Simulation summary

* clean CaO(100), reaction Ca* + Ga(CH3)3(g) → [1 Ga in Ca's place, with 1 CH3 adsorbed]* + Ca(CH3)2(g) at a top Ca atom (originally bonded to 5 O), simulation cell with a 1.37 nm² cross-section parallel to the surface: ωB97M-V//r²SCAN+rVV10 (remark: not checked against measurements) ΔE of the conversion reaction 4.26 eV
* clean (-111) facet of m-ZrO2, reaction Zr* + 2 B(CH3)3(g) → [2 B in Zr's place, with 2 CH3 adsorbed]* + Zr(CH3)4(g) at a top Zr atom (originally bonded to 6 O), simulation cell with a 1.33 nm² cross-section parallel to the surface: ωB97M-V//r²SCAN+rVV10 (remark: not checked against measurements) ΔE of the conversion reaction 3.48 eV
* clean Cr2O3(01-12), reaction Cr* + NbCl5(g) → [1 Nb in Cr's place, with 2 Cl adsorbed]* + CrCl3(g) at a top Cr atom (originally bonded to 5 O), simulation cell with a 1.32 nm² cross-section parallel to the surface: rev-vdW-DF2//r²SCAN+rVV10 (remark: not checked against measurements) ΔE of the conversion reaction -1.10 eV
* amorphous SiO2 with 1.4 free OH per nm², reaction Si* + SnCl4(g) → [1 Sn in Si's place]* + SiCl4(g) at a top Si atom (originally bonded to 4 O), 1.45 nm² cell: HSE06-D3(BJ)//r²SCAN+rVV10 (remark: not checked against measurements; another Si also takes a fifth neighbour, which the equation doesn't show; one patch of a glass that a learned potential made; the site is in a strained three-membered ring; the surface is metastable, as it has a lower form) ΔE of the conversion reaction 2.30 eV
* clean hexagonal La2O3(0001) surface, reaction La* + SiF4(g) → [1 Si in La's place, with 1 F adsorbed]* + LaF3(g) at a top La atom (originally bonded to 6 O), simulation cell with a 1.20 nm² cross-section parallel to the surface: ωB97M-V//r²SCAN+rVV10 (remark: not checked against measurements) ΔE of the conversion reaction 0.79 eV
* pristine bixbyite Y2O3(111) surface, reaction Y* + TaF5(g) → [1 Ta in Y's place, with 2 F adsorbed]* + YF3(g) at a top Y atom (originally bonded to 5 O), simulation cell with a 1.94 nm² cross-section parallel to the surface: HSE06-D3(BJ)//r²SCAN+rVV10 (remark: not checked against measurements) ΔE of the conversion reaction -2.91 eV